Simulation summary

HSE predicts that H_i in the interfacial region of Si₃N₄ on Si(001) (0.2 Å from interface 2 into the Si, q = +1: bonded to 1 N, q = -1: bonded to 1 Si) (remark: one site in one model; one charge is only metastable; includes a wider rearrangement of the stack; its depth differs with its charge; this method missed its lab check) has a (+1/0) charge transition level above the Si VBM of 3.34 eV, a separation of the Si conduction-band bottom from the +1/0 charge-state transition level, E_CBM − ε of -2.22 eV, a (+1/0) charge transition level above the a-Si₃N₄ VBM of 4.78 eV, an energy from the +1/0 transition level up to the amorphous Si₃N₄ CBM of -0.33 eV, a (+1/-1) charge transition level above the Si VBM of 1.67 eV and a separation of the Si conduction-band bottom from the +1/-1 charge-state transition level, E_CBM − ε of -0.54 eV.

LAK on r²SCAN geometries predicts that an H atom (neighbours In at 1.78 Å (which has 4 O); nearest O at 2.72 and 2.74 Å) at an O vacancy holding one H (charge -1; as H on metal; the missing O was bonded to 3 In; nearest metals In at 2.0 Å, In at 2.6 Å, In at 2.9 Å, Zn at 3.1 Å and In at 3.6 Å) in InGaZnO₄ (amorphous, low density, 4.75 g/cm³) (remark: such values missed their lab check, which had only other elements; a learned potential made the glass; metals trap two of the electrons, and in HSE06 such forms are almost never as stable as charge +1) has a NQCC C_Q for ²H of 0.051 MHz and an EFG tensor asymmetry of 0.18.

HSE06 on r²SCAN geometries gives an In atom (neighbours O at 2.07, 2.13, 2.16, 2.29, 2.34, 2.35 and 2.63 Å; nearest metal In at 3.20 Å; 5.88 Å from the defect) at an O vacancy (charge +1; the missing O was bonded to 2 In, 1 Ga and 1 Zn; nearest metals Zn at 1.6 Å, In at 1.9 Å, In at 2.4 Å, Ga at 2.6 Å and Ga at 3.7 Å) in amorphous InGaZnO_x (In/Ga/Zn molar ratio 2/3/1) (remark: not checked against measurements; a learned potential made the glass; it may ionize in a larger cell; this method's Ga and In couplings were 30 to 70% too small in two measured radicals; the isotropic part lacks core polarization; this form is never the stable one in HSE06) a ¹¹⁵In isotropic hyperfine coupling constant of 69.5 MHz, a smallest-magnitude principal value of the ¹¹⁵In hyperfine tensor of 68.3 MHz, a ¹¹⁵In A-tensor principal value (middle by absolute value) of 68.4 MHz and a principal value of A(¹¹⁵In) with the largest magnitude of 71.7 MHz.

ωB97M-V//ωB97X-D3(BJ) predicts that gaseous LaCl (name: lanthanum monochloride) (remark: a ground state's spin is unsure; spin-contaminated) has a ground-state 2S + 1 value of 1.

LC-ωPBE-D3(BJ)/SMD//B3LYP-D4 predicts that the transformation of HF plus SiH(GeH₃)₃ into SiF(GeH₃)₃ plus H₂ under aqueous conditions (pure water as a continuum only, non-dissociated solutes at 1 mol/L) (remark: checked against only a few measurements; the continuum hydrates HF too weakly) has a free-energy change ΔG from reactants to products at 25 °C of -65.2 kJ mol⁻¹.

r²SCAN-D4//ωB97X-D3(BJ) gives the gas-phase ion-pair formation e⁻ + HfCp(OMe)3 → Hf(OMe)3⁺ + Cp⁻ + e⁻ (remark: not checked against measurements) a thermodynamic threshold (T = 0 K) of 8.27 eV.

r²SCAN ΔSCF predicts that a Ga atom (with a share of the trapped electrons; neighbours O at 1.89, 1.92 and 1.94 Å; nearest metal Zn at 2.38 Å; 3.25 Å from the defect) at interstitial H (charge -1; as a hydroxyl; nearest metals Zn at 2.4 Å, Zn at 2.5 Å, Ga at 2.5 Å, Zn at 2.8 Å and In at 3.1 Å) in amorphous InGaZnO_x (In/Ga/Zn molar ratio 1/3/2) (remark: not checked against measurements; a learned potential made the glass; metals trap two of the electrons, and in HSE06 such forms are almost never as stable as charge +1; includes a lasting rearrangement of the glass; without the cell's charged background, about 0.2 eV higher per unit of positive charge) has a XPS chemical shift ΔEb of the Ga 2p level relative to its mean in the defect-free film of -0.83 eV.

rev-vdW-DF2 predicts that the reaction HCOOH* → CHOH* + O* on Rh(211) (remark: this method missed its lab check) has a forward activation barrier from the adsorbed reactant of 0.90 eV and an apparent activation energy relative to the gas-phase reactant of -0.10 eV.

r²SCAN-D4//ωB97X-D3(BJ) gives the gas-phase electron-impact dissociative ionization Rh(CO)₂ + e⁻ → CO⁺ + Rh(CO) + 2e⁻ (remark: not checked against measurements) a thermodynamic threshold (T = 0 K) of 15.75 eV.

optB88-vdW//r²SCAN+rVV10 predicts that the reaction O-H* + Ru(EtCp)2 → O-Ru(EtCp)* + EtCpH (Ru(EtCp)2 = bis(ethylcyclopentadienyl)ruthenium) at a full inhibitor layer of aniline (bound by aniline + OH* → C6H6N* + H2O; 2.3 per nm²), less one molecule per cell, on hydroxylated m-ZrO₂(-111) surface (4.5 bridging OH/nm²) (supercell area of 1.33 nm²) (remark: not checked against measurements) has an energy of the adsorbed products relative to the separated reactants of 0.22 eV.

r²SCAN gives Mg-doped monoclinic HfO₂ (P21/c) with Mg on 6.25% of cation sites and charge-compensating vacancies on 3.12% of O sites (in-plane lattice fixed to the polar phase's (111) plane at +2% biaxial strain, most stable orientation of this phase, one Hf₃₀Mg₂O₆₂ special quasirandom structure) (remark: not checked against measurements) a shortest pseudocubic lattice parameter of 4.959 Å, an intermediate edge length of the pseudocubic cell of 5.136 Å and a longest edge of the pseudocubic cell of 5.279 Å.

rev-vdW-DF2 predicts that the CH₂CH₂CH₂CH₂CH₂CH ring adsorbed on Ir(111) has a sum of net atomic Bader charges over the adsorbate of 0.02 e, a work function change upon adsorption at one adsorbate per 1.03 nm² of -1.01 eV and a highest harmonic vibrational frequency of the adsorbate of 2970 cm⁻¹.

HSE06-D3//r²SCAN+rVV10 predicts that BEt3 adsorbed on α-cristobalite SiO2(101) with 4.9 single silanols per nm² (adsorbed as the whole molecule, 0.61 per square nanometre) (remark: the same calculation in r2SCAN+rVV10 missed its lab check) has a ΔE_ads (negative means binding) of -0.56 eV.

HSE predicts that the Sb_{N} defect in β-Si₃N₄ in #176 (N site with Si coordination number 3 and average bond distance 1.74 Å, supercell moment 0 μB for charge -2, 1 μB for charge -3) (remark: it has rearranged away from the named sites; one charge is never the lowest (negative U); such values missed their lab check) has an E(q = -2, Req of q = -3) − E(q = -2, Req of q = -2) of 1.10 eV, a Huang–Rhys factor on the q = -2 potential energy surface, starting from the q = -3 structure of 40, an effective phonon frequency ħΩ for charge state -2 in the -2/-3 configuration coordinate diagram of 23 meV, an E(q = -3, Req of q = -2) − E(q = -3, Req of q = -3) of 0.87 eV, a Huang–Rhys factor on the q = -3 potential energy surface, starting from the q = -2 structure of 29 and an effective phonon frequency ħΩ for charge state -3 in the -2/-3 configuration coordinate diagram of 24 meV.

HSE06 ΔSCF on r²SCAN+rVV10 geometries gives a surface Ga atom (bonded to 3 N and Cl; 2.1 Å below the surface's top heavy atom; one of 12 alike) of GaN(0001) surface with three Cl atoms per four surface Ga atoms (remark: its lab check passed, but had no case like this; the slab has an unscreened polarization field; the slab's own field lowers the top's lines by roughly 0.2 eV against the substrate's) an EB(Ga 2p3/2) − EB(substrate Ga 2p3/2) of 0.43 eV.

ωB97X-D3(BJ) predicts that the gas-phase oxidative addition Rh(C2H4)2(acac) + SiH4 → RhH(C2H4)2(SiH3)(acac) (acac: acetylacetonate) has a reaction entropy change ΔS at 298 K and a pressure of 1 bar of -138.8 J/(mol K) and a zero-point energy correction to the reaction enthalpy of 10.8 kJ mol⁻¹.

r²SCAN on r²SCAN+rVV10 geometries predicts that aluminum substituted on the zirconium site at the 180° domain wall on (010) in ferroelectric Pca2_1 ZrO₂ (tetragonal order parameter of equal sign on both sides, polar layers in registry, charge q = -1, defect at (0, 0, 0) referred to the nonpolar parent cell, 54 Å² of wall per defect) (remark: not checked against measurements; uncorrected for its images' field, which can attract the wall) has a defect energy offset between the two domains, magnitude of 0.000 eV.

ωB97M-V//ωB97X-D3(BJ) gives the gas-phase EI fragmentation SnI₄ + e⁻ → [SnI₃]⁺ + I + 2e⁻ (remark: not checked against measurements) a thermodynamic threshold (T = 0 K) of 9.94 eV.

rev-vdW-DF2 gives CHNC/ScSi(010) (Sc/Si-terminated, axis convention c < a < b) (remark: this method missed its lab check; the program warned about an electronic state) a reaction energy to form it from the gases CH₄, NH₃ and H₂ of 3.60 eV.

rev-vdW-DF2//r²SCAN+rVV10 gives the reaction H* + H* → H2(g) (recombinative desorption) at facing atoms of two dimer rows (Si-H and Ge-H) on H-covered Si(001)-2×1 (2.36 nm² cell) (remark: r2SCAN+rVV10 missed its lab check on barriers; the path was followed in a higher electronic state) an activation energy Ea of 2.03 eV and a reverse activation energy from the adsorbed products of 0.13 eV.

r²SCAN+rVV10 gives rutile-type TiO₂ with 1 In on the Ti sublattice and 1 F on the O sublattice per 8-formula-unit cell (most stable of the configurations tested, unstressed, monoclinic Cm, axes as in ideal rutile with a ≤ b) (remark: not checked against measurements) a lattice parameter a of 4.635 Å, a unit cell parameter b of 4.635 Å, a c of 3.003 Å, a volume per formula unit of 32.25 Å³ and a max. cell-angle deviation from 90° of 1.4 °.

r²SCAN+rVV10 predicts that the etch step *WO2F + *F → WO2F2(g) (the W is an adatom, and takes F from the terrace) on W(110) with its terrace covered by 8.0 F per nm² (cell area 1.13 nm²) (remark: the saddle may be that of another motion) has a ΔE_ZPE for the forward barrier, taken from the beginning of the path of -0.01 eV.

r²SCAN-D4//ωB97X-D3(BJ) gives the gas-phase ion-pair formation e⁻ + NbF4(NHMe) → NbF4⁻ + NHMe⁺ (rearranged) + e⁻ (remark: not checked against measurements) a thermodynamic threshold (T = 0 K) of 8.17 eV.

B2GP-PLYP-D3(BJ)//ωB97X-D3(BJ) predicts that the gas-phase ion-pair formation e⁻ + MgH(NHMe) → Mg(NHMe)⁺ + H⁻ + e⁻ (remark: not checked against measurements) has a thermodynamic threshold (T = 0 K) of 9.38 eV.

r²SCAN + transition-state theory with r²SCAN vibrations gives orthorhombic HfSi₂ in #63 (0.2 at% Si above stoichiometry) (remark: this method missed its lab check on diffusion in compounds; a lower path may exist) a -d ln D/d(1/kBT) at 300 °C, D being the net-transport (not tracer) diffusivity of Si along a of 2.50 eV, a log₁₀ of the a-axis Si diffusivity for net mass transport (not the tracer diffusivity) in cm²/s at 100 °C of -34.4, a log₁₀ of the a-axis Si diffusivity for net mass transport (not the tracer diffusivity) in cm²/s at 300 °C of -22.7, a log₁₀ of the a-axis Si diffusivity for net mass transport (not the tracer diffusivity) in cm²/s at 400 °C of -19.4, an a-axis diffusion prefactor D0 for net transport of silicon, not tracer of 0.2 cm²/s and an activation volume of the non-tracer, net-transport diffusivity of Si in the [100] direction of 1.13 atomic volumes.

PBE0-D3(BJ)//ωB97X-D3(BJ) gives the gas-phase EI fragmentation AsHBr + e⁻ → [AsBr]⁺ + H + 2e⁻ (remark: not checked against measurements) a thermodynamic threshold (T = 0 K) of 11.47 eV.

r²SCAN + harmonic transition-state theory predicts that a Si dangling bond (backed by two N and one O) near the interface of SiO2 on Si3N4 (0.7 Å into the amorphous Si3N4 from interface 2, total charge 0, reaction: Si-H → bare Si + H on a nearby anion) (remark: one path at one site in one model; more than one step, with one saddle converged; only H's modes are counted; no tunnelling; not checked against measurements) has a H/D KIE for the forward step at 125 °C of 2.3, a H/D KIE for the forward step at 400 °C of 1.8, a reverse-rate isotope ratio, H over D, at T = 125 °C of 3.9 and a reverse-rate isotope ratio, H over D, at T = 400 °C of 2.4.

scalar-relativistic MP2 gives the Ar–Ga pair (neutral atoms, isolated) (lowest electronic state found, relative to the separated-atom limit) (remark: not checked against measurements) an interatomic potential at 0.2 Å of 10451.4 eV, an interatomic potential at 0.4 Å of 1992.8 eV, an interatomic potential at 0.45 Å of 1466.8 eV, an interatomic potential at 0.5 Å of 1088.6 eV, an interatomic potential at 0.6 Å of 586.3 eV and an interatomic potential at 0.7 Å of 335.8 eV.

r²SCAN+rVV10//rev-vdW-DF2 gives the reaction cyclo[CCCHCHCHCH]* → CCHCHCHCHC* on Si-terminated C54-TiSi2(111) (remark: not checked against measurements) an energy change of the surface reaction, each species adsorbed on its own of 0.99 eV.

r²SCAN+rVV10 gives Mg-doped polar orthorhombic HfO₂ (Pca2₁) with Mg on 3.12% of cation sites and charge-compensating vacancies on 1.56% of O sites ((001) thin film under 0% epitaxial strain, equal biaxial, one Hf₃₁MgO₆₃ SQS supercell, single-domain, Cartesian 1 along the longest lattice vector of the polar cell, 3 along +P with fluorite as the zero of polarization) a clamped-ion e33 of 0.58 C/m2, an e33, ionic part of -1.83 C/m2 and a C33 at fixed internal atomic coordinates of 448 GPa.

transition-state theory on r²SCAN-D4//PBE0-D3(BJ) gives the gas-phase reaction WOCl4 + NH3 → WOCl3(NH2) + HCl (remark: not checked against measurements; the barrier from the reactants' complex may be much higher) a log10 of the reaction frequency per molecule (s⁻¹) in 100 Pa of co-reactant at 200 °C of -3.2, a log10 of the reaction frequency per molecule (s⁻¹) in 100 Pa of co-reactant at 300 °C of -2.1 and a log10 of the reaction frequency per molecule (s⁻¹) in 100 Pa of co-reactant at 400 °C of -1.4.

HSE06-D3(BJ)//r²SCAN+rVV10 gives the reaction Zn* + PMe3(g) → Zn(PMe3)* at a top Zn atom (originally bonded to 5 F) on ZnF₂ (110) surface (cell area 1.65 nm²) (remark: not checked against measurements) a ΔE of ligand uptake of -1.90 eV.